Formula  Space group  Case  Functional  Remark  Result
SiC  P63mc  C on Si's site at the C core of the basal 90° Shockley partial, 4H polytype, Burgers vector 1/3⟨1-100⟩, line along ⟨11-20⟩, glide plane (0001), core structure: glide set, with the double-period reconstruction, one defect per 12.3 Å of line  dielectric-dependent r2SCAN hybrid on r2SCAN geometries  the same calculation in r2SCAN missed its lab check in Si  E_b to the dislocation (q = 0, E_b > 0 attractive) 1.04 eV
Si  Fd3̄m  tungsten replacing silicon at the Shockley partial of 90° character, Burgers vector 1/6⟨112⟩, line along ⟨110⟩, glide plane (111), core structure: glide set, with the single-period reconstruction, one defect per 15.4 Å of line  dielectric-dependent r2SCAN hybrid on r2SCAN geometries  the same calculation in r2SCAN missed its lab check; the clean core has a lower form, which was corrected for  E_b to the dislocation (q = 0, E_b > 0 attractive) 1.14 eV
GaAs  F4̄3m  As_Ga at the Ga core of the perfect 60° dislocation, Burgers vector 1/2⟨110⟩, line along ⟨110⟩, glide plane (111), core structure: glide set, with a 5/7 ring and a single period, one defect per 16.0 Å of line  HSE06 on r2SCAN geometries  the same calculation in r2SCAN missed its lab check in Si  defect–dislocation interaction energy, attraction counted as positive, Fermi energy 0.17 eV above the valence band edge 1.55 eV; defect–dislocation interaction energy, attraction counted as positive, Fermi energy 1.08 eV above the valence band edge 2.56 eV